compound & system & theory & remark & C_Q(⁷¹Ga) [MHz] \\
\hline
amorphous InGaZnO4 (cooled at 3 K/ps) & Ga atom (bonded to 4 O; to 5 O without the defect; 2.75 Å from the defect) at an O vacancy holding one H (charge -1; as H on metal; the missing O was bonded to 1 In, 1 Ga and 2 Zn; nearest metals Ga at 1.2 Å, Ga at 1.7 Å, Ga at 2.8 Å, Zn at 3.0 Å and In at 3.3 Å) & HSE06 on r2SCAN geometries & such values missed their lab check; a learned potential made the glass; it may ionize in a larger cell; metals trap two of the electrons, and in HSE06 such forms are almost never as stable as charge +1 & 14.8 \\